First-principles data

Mo [#229], solute element Bi at the (110)-oriented free surface, unreconstructed vicinal (5 4 -1) surface, steps along [1-11], terrace width 11.5 Å, one Bi atom per 8.1 Å of step length | r²SCAN+rVV10 on rescaled PBEsol geometries (remark: this method missed its lab check) | energy gain on moving from the preferred terrace site to the preferred step site (positive if more stable at the step): 0.59 eV | shift in step-edge energy per unit length for terrace-to-step transfer of bismuth: -72 meV/Å | log₁₀ of the step/terrace Boltzmann population ratio per site at 25 °C (lowest-energy site of each, dilute limit): 10.0 | log₁₀ of the step/terrace Boltzmann population ratio per site at 200 °C (lowest-energy site of each, dilute limit): 6.3 | log₁₀ of the step/terrace Boltzmann population ratio per site at 400 °C (lowest-energy site of each, dilute limit): 4.4
CO2 adsorbed at 9.6 CO nm⁻² precoverage on the Si-terminated tetragonal WSi2(112) surface, periodic surface cell of 1.24 square nanometres | r²SCAN+rVV10//rev-vdW-DF2 (remark: the same calculation in rev-vdW-DF2 missed its lab check on clean surfaces; the surface itself rearranges; the layer rearranges into a lower form than its reference; an adsorbed state may be short-lived; the layer has a lower arrangement that the search missed; the search may have missed a lower arrangement of the layer; may include a further rebuilding of the surface; the layer is metastable; it binds differently on the clean surface) | coverage-induced change in adsorption energy from the clean surface (positive if weaker): 1.75 eV
monoclinic ZrO2, calcium–hydrogen defect pair (Ca_Zr–H_i), charge 0, spin 1/2, about C1 symmetry, nucleus: Zr with 7 O at 2.05 to 2.32 Å, 2.14 Å from the atom with the most spin | DD-PBE0 on HSE06 geometries (remark: this charge is never the stable one; the isotropic part lacks core polarization) | ⁹¹Zr anisotropic hyperfine coupling constant b (A∥ = a + 2b): 0.43 MHz
interstitial O near the interface of Al2O3 on GaN(0001), 0.0 Å into the GaN from interface 2, the N face, (000-1), of GaN against Al2O3, bonded to 3 Ga at charge +2, bonded to 3 Al at charge -2 | HSE06 (remark: one site in one model; a metastable level; not converged with the cell's size; its depth differs with its charge; this method missed its lab check) | Fermi level position above the GaN VBM where the stable charge state changes between -1 and -2: 0.91 eV | E_c − E(-1/-2), GaN: 2.30 eV | thermodynamic transition level ε(-1/-2) relative to the valence band maximum of amorphous Al2O3: 2.35 eV | E_CBM(a-Al2O3) − ε(-1/-2): 3.09 eV